Computed values

Calculations on the Si-N cleavage reaction in silicon nitride wet etching by aqueous OH⁻ (model cluster Si(NH2)2F-NHSiH3) (4 further explicit waters, etchant at 1 mol/L, associative path) with ωB97M-V/C-PCM//B3LYP-D4 (remark: this method missed its lab check; ωB97M-V's Si-N barriers are far below those from measured etch rates) yield a largest free energy barrier at 25 °C measured from the reactants or any preceding minimum of 58.7 kJ/mol and a log10 of the reaction rate per bond in 1/s from the Eyring equation at 25 °C with 1 M etchant of 2.5.
Calculations on N-doped anatase TiO2 (2 N on O sites and 1 O vacancy per 16 formula units) (lowest arrangement found, stress-free, space group Pm, the ideal anatase cell's axes a ≤ b, single domain at 0 K and fixed strain) with r2SCAN+rVV10 with PBEsol's Born charges and ε∞ (remark: this method missed its lab check) yield a b-axis relative permittivity between −1 and +1 MV/cm of 50.2, a polarisation response to a 1 MV/cm field along b, in the less polarisable sense of 4.35 μC/cm², an energy stored per unit volume in a 1 MV/cm field along the stiffer of the ±b directions of 2.18 J/cm³, an induced polarisation along the b axis at 1 MV/cm (softer polarity) of 4.37 μC/cm² and an ESD at 1 MV/cm along b (softer bias polarity) of 2.18 J/cm³.
With HSE06 (partly with r2SCAN force constants) + T-matrix, we obtain for Y_In in ZnInGaO4 (R3m) (ordered model, neutral) (remark: not checked against measurements; the real, disordered material conducts heat much less well) a resonance frequency for phonon scattering of 2.5 THz.
Calculations on one Ga atom on a free-standing GaSe monolayer missing one Se atom from its upper face (where it lands from below) with r2SCAN+rVV10 (remark: this method missed its lab check) yield an out-of-plane position relative to the sheet centre plane of -4.39 Å.
With ωB97M-V without VV10//ωB97X-D3(BJ), we obtain for gaseous IrCp(CO)2 (name: dicarbonyl(cyclopentadienyl)iridium) a dipole moment μ of 3.60 D.
With rev-vdW-DF2, we obtain for adsorbed CHCCHCHCHC on Cu(111) a q_Bader(ads) of -1.11 e, a ΔΦ_ads at an area of 0.9 nm² per adsorbate of -0.72 eV and an upper end of the adsorbate's harmonic vibrational spectrum of 3074 1/cm.
Calculations on P_Si in β-Si3N4 (charge -1, Cs symmetry, local vibrational mode: the only one found about its light atoms, mostly of atoms other than the defect's P, in a phonon gap) with HSE06 at r2SCAN's lattice (remark: its lab check passed, but had no case like this; further local modes may be missing; may lie within the host's longitudinal optical band) yield an ω_harm of 784 1/cm.
With rev-vdW-DF2, we obtain for SiH2F2 adsorbed on Si-terminated ZrSi2(021) (axes c < a < b) a d_min(Si–Zr), adsorbate Si to surface Zr of 3.31 Å, a d_min(H–Zr), adsorbate H to surface Zr of 2.10 Å, a F–Si bond length in the adsorbate of 1.60 Å and a largest Si-H bond length inside the adsorbate of 1.52 Å.